1. rhombohedral Sr6P3N in R-3, #148: DFT-r2SCAN calculated Eg 1.2 eV
2. hexagonal Zn2Mo3O8 in P63mc, #186, point defect P_O: the study of a defect (r2SCAN, along one configuration coordinate) defect luminescence FWHM at room temperature 0.44 eV, defect Huang-Rhys factor S 8.9
3. CrB-type YSi in Cmcm, dilute Nb solute: DFT-r2SCAN dilute heat of solution of Nb -0.12 eV, Nb dissolution enthalpy under solute-saturated conditions 1.15 eV, Nb solute misfit volume ΔV -15.7 Å^3, solute–vacancy binding energy of niobium 0.17 eV
4. orthorhombic Hf4Co2In5 in Pbam, #55: DFT-r2SCAN average volume per atom 20 Å³/atom